optB88-vdW//rev-vdW-DF2 predicts that the bond-breaking step (CH₃)₂NNH₂* → CH₃N(CH₂)NH₂* + hydrogen adatom on rhodium (111) with a preadsorbed NH density of 7.9 nm⁻² (surface cell area 1.01 nm²) (remark: the same calculation in rev-vdW-DF2 missed its lab check on clean surfaces' barriers; the barrier may be too high, as the path starts above the reactants' lowest state) has an activation barrier from the adsorbed reactant of 1.44 eV and an energy of the transition state relative to the gas-phase reactant of 0.69 eV.